* single Nb atom on free-standing monolayer 1H-MoS2 with a V_MoS6 vacancy complex (one Mo and its six S neighbours missing), in its adsorbed configuration: r2SCAN+rVV10 Bader charge of Nb 1.15 e, Hirshfeld moment of Nb 0.12 μB, net spin moment 1 μB, shortest Nb-S distance 2.47 Å, shortest Nb-Mo distance 2.88 Å